First-principles data

AuNi2Sn2 in Pmma was studied in PET-OMat-S (machine-learned potential), where its formation energy equals -0.21 eV atom⁻¹.

Bi₃TeS₂ in P3̄m1 was studied in rev-vdW-DF2, where its formation energy equals -0.31 eV atom⁻¹.

Within DFT-r2SCAN, Pb₂ZnO₃ in P3̄m1 is found to have a formation energy of -1.02 eV atom⁻¹.

Ta₂Co₂SiGe in Pm was studied in MS1 (remark: doubtful: it includes the strain energy of another functional's geometry), where its formation energy equals -0.08 eV atom⁻¹.

Ir3PdNi4 in Pmm2 was studied in DFT-HSE06 (remark: doubtful: it includes the strain energy of another functional's geometry), where its formation energy equals 0.18 eV atom⁻¹.

Ag2O in Pnma was studied in AM05 (remark: doubtful: it includes the strain energy of another functional's geometry), where its formation energy equals 0.00 eV atom⁻¹. In the lab, Ag2O (Pn-3m) shows a formation enthalpy of -0.1073 eV/atom (298.15 K).

Within DFT-r2SCAN, Ca2Al2Te5 in P-3m1 (remark: doubtful: it includes the strain energy of another functional's geometry) is found to have a formation energy of -1.10 eV atom⁻¹.

Within DFT-PBEsol, Al₅GaAs₅Se in P1 is found to have a formation energy of -0.28 eV atom⁻¹.